Computed values

Formula & Symmetry & Theory & Result \\
\hline
CaCu3Mn2Ru2O12 & C2/m & DFT-r2SCAN & ρ 6.22 g/cm3; signed distance to the hull of all other phases (positive above) 24 meV/atom; atomisation energy per atom 4.88 eV per atom; electronic density of states at the Fermi level N(E$_{F}$) 0.24 per eV per atom \\
Ga$_{3}$SbTe$_{3}$ & Cm, No. 8 & r2SCAN+rVV10 & magnetic moment per atom 0.0 μB/atom \\